Simulation summary

With DFT-PBEsol, we obtain for Zr2PdAl3 (P63/mmc) a DOS near E_F (about ±0.4 eV) of 0.830 states/eV per atom, a G_VRH of 80.40 GPa, an aggregate Young's modulus Y (VRH) of 200.8 GPa, an elastic constant C11 of 241.5 GPa, an elastic constant C12 of 69.67 GPa and an elastic constant C13 of 87.17 GPa.
Calculations on the niobium vanadium carbide Nb4VC5 (C2/m, monoclinic) with HISS yield a DOS near E_F (about ±0.4 eV) of 0.242 states/eV per atom.